Simulation summary

crystal; space group; case; theory; remark; solute-vacancy binding energy (positive if they attract) [eV]
Si2Zr; Cmcm, #63; vacancy-mediated migration of Bi, substitutional on the Si site, bound to V_Si, lattice parameters c < a < b; r2SCAN; not checked against measurements; 0.38
SiTi; Pnma, #62; vacancy-mediated migration of Pd, substituting for Ti, with an Ti vacancy partner, cell setting b < c < a; RPBE on r2SCAN geometries; not checked against measurements; 0.39
TiSi2; Cmcm; La migration by the vacancy mechanism, on Si's site, paired with a vacancy of Si, axes a < c < b; RPBE on r2SCAN geometries; not checked against measurements; 2.37
IrSi; Pnma; La migration by the vacancy mechanism, on Si's site, paired with a vacancy of Si, axes b < a < c; RPBE on r2SCAN geometries; "not checked against measurements; may not be converged with the cell's size; the host rearranges differently round the pair and the lone vacancy; in the lowest pair an atom of Ir has filled the Si vacancy and left its own site empty"; 2.47
NbSi2; P6222, #180; vacancy-mediated migration of Zr, replacing niobium, with a niobium-site vacancy as its partner; RPBE on r2SCAN geometries; not checked against measurements; 0.12
NV; P-6m2, #187; vacancy-mediated migration of Zn, replacing vanadium, with a vanadium-site vacancy as its partner; RPBE on r2SCAN geometries; "not checked against measurements; a structure wasn't relaxed in its final electronic state"; 0.52
Al3Ru2; I4/mmm, #139; vacancy-mediated migration of La, replacing ruthenium, with a ruthenium-site vacancy as its partner; optB86b-vdW on r2SCAN geometries; not checked against measurements; 1.65
RuTi; Pm-3m, #221; vacancy-mediated migration of La, replacing titanium, with a titanium-site vacancy as its partner; r2SCAN; not checked against measurements; 0.82
CoSi2; Fm-3m, #225; vacancy-mediated migration of Sb, replacing silicon, with a silicon-site vacancy as its partner; PBEsol on r2SCAN geometries; not checked against measurements; 0.35
AlRu; Pm-3m, #221; vacancy-mediated migration of Os, replacing aluminum, with an aluminum-site vacancy as its partner; RPBE on r2SCAN geometries; "not checked against measurements; the vacancy wasn't relaxed in its final electronic state; in the lowest pair an atom of Ru has filled the Al vacancy and left its own site empty"; 0.68
TiB2; P6/mmm; Y migration by the vacancy mechanism, on Ti's site, paired with a vacancy of Ti; RPBE on r2SCAN geometries; "not checked against measurements; may not be converged with the cell's size"; -0.10
CHf; Fm-3m, #225; vacancy-mediated migration of Ca, replacing hafnium, with a hafnium-site vacancy as its partner; PBEsol on r2SCAN geometries; not checked against measurements; 1.55
NTa; P-62m, #189; vacancy-mediated migration of Hf, replacing tantalum, with a tantalum-site vacancy as its partner; optB86b-vdW on r2SCAN geometries; "not checked against measurements; may not be converged with the cell's size"; -0.17
N3Nb4; I4/mmm, #139; vacancy-mediated migration of Ga, replacing niobium, with a niobium-site vacancy as its partner; PBEsol on r2SCAN geometries; not checked against measurements; 0.41
NTi2; P42/mnm, #136; vacancy-mediated migration of K, replacing titanium, with a titanium-site vacancy as its partner; PBEsol on r2SCAN geometries; "not checked against measurements; the host rearranges differently round the pair and the lone vacancy"; 1.62
Ni3Si; Pm-3m, #221; vacancy-mediated migration of Pd, replacing nickel, with a nickel-site vacancy as its partner; PBEsol on r2SCAN geometries; not checked against measurements; 0.20
Al2Au; Fm-3m, #225; vacancy-mediated migration of Nb, replacing aluminum, with an aluminum-site vacancy as its partner; RPBE on r2SCAN geometries; not checked against measurements; 0.65
AlNi; Pm-3m, #221; vacancy-mediated migration of Ir, begun from Ir on an Al site and an Al vacancy, lowest pair configuration with Ir relocated to an Ni site; RPBE on r2SCAN geometries; "not checked against measurements; a lower, disordered structure isn't counted"; 0.38
AlCV2; P63/mmc, #194; vacancy-mediated migration of Os, replacing aluminum, with an aluminum-site vacancy as its partner; optB86b-vdW on r2SCAN geometries; not checked against measurements; -0.02
NbAl3; I4/mmm; Co migration by the vacancy mechanism, on Al's site, paired with a vacancy of Al; optB86b-vdW on r2SCAN geometries; not checked against measurements; -0.11
AlIr; Pm-3m, #221; vacancy-mediated migration of Ru, replacing iridium, with an iridium-site vacancy as its partner; PBEsol on r2SCAN geometries; not checked against measurements; -0.07
TaSi2; P6222; Y migration by the vacancy mechanism, on Ta's site, paired with a vacancy of Ta; optB86b-vdW on r2SCAN geometries; not checked against measurements; 0.22
TiC; Fm-3m; Pd migration by the vacancy mechanism, on C's site, paired with a vacancy of C; optB86b-vdW on r2SCAN geometries; not checked against measurements; 0.15
CMo2; Pbcn, #60; vacancy-mediated migration of Ir, replacing molybdenum, paired with a molybdenum vacancy, with a < c < b; r2SCAN; not checked against measurements; 0.49